r2SCAN predicts that Ni3B (space group R-3c) has a volumetric mass density of 7.92 g/cm3, an energy relative to competing phases of 177 meV per atom, an atomisation energy per atom of 5.10 eV/atom and a density of states at the Fermi level of 0.38 per eV per atom. In experiments on Ni3B (Pnma), the density is 8.17 g/cm³ (298 K).

r2SCAN+rVV10 gives CsRu(CN)3 (space group P4bm) a volumetric mass density of 3.70 g/cm3, an energy relative to competing phases of 31 meV per atom and an atomisation energy per atom of 5.87 eV/atom.

r2SCAN gives hexagonal MgTcGaAl₃ (space group #182) a volumetric mass density of 4.93 g/cm3, an atomisation energy per atom of 3.83 eV/atom and a density of states at the Fermi level of 0.308 per eV per atom.

r2SCAN gives cubic ScTc₂ (space group #227) a volumetric mass density of 7.94 g/cm3, an energy relative to competing phases of 35 meV per atom, an atomisation energy per atom of 5.80 eV/atom and a density of states at the Fermi level of 0.92 per eV per atom.

r2SCAN+D4 gives trigonal AuSbTe₄ (space group #164) a volumetric mass density of 7.98 g/cm3, an energy relative to competing phases of 40 meV per atom and a density of states at the Fermi level of 0.59 per eV per atom.

r2SCAN+rVV10 gives monoclinic LiAg₃Si₂O₆ (space group #4) a volumetric mass density of 5.32 g/cm3, an energy relative to competing phases of 69 meV per atom and an atomisation energy per atom of 4.98 eV/atom.

r2SCAN predicts that GaTaO4 (space group Cmmm) has a volumetric mass density of 8.01 g/cm3, an energy relative to competing phases of 30 meV per atom and an atomisation energy per atom of 6.35 eV/atom.

r2SCAN predicts that monoclinic FePtSb₅As (space group #12) has a volumetric mass density of 8.21 g/cm3, an energy relative to competing phases of 39 meV per atom, an atomisation energy per atom of 3.44 eV/atom and a density of states at the Fermi level of 0.01 per eV per atom.

HSE06 gives orthorhombic LaSc₂CrTe₆ (space group #36) a volumetric mass density of 5.22 g/cm3 and an energy relative to competing phases of 33 meV per atom.

r2SCAN+rVV10 predicts that monoclinic Cs₂OTe₂ (space group #9) has a volumetric mass density of 4.67 g/cm3 and an atomisation energy per atom of 2.98 eV/atom.

r2SCAN predicts that HfIrSn (space group F-43m) has a volumetric mass density of 12.81 g/cm3, an energy relative to competing phases of -32 meV per atom, an atomisation energy per atom of 6.38 eV/atom and a density of states at the Fermi level of 1.18 per eV per atom.

r2SCAN predicts that hexagonal nickel germanide (space group #189) has a volumetric mass density of 7.83 g/cm3, an energy relative to competing phases of 95 meV per atom, an atomisation energy per atom of 4.43 eV/atom and a density of states at the Fermi level of 0.59 per eV per atom.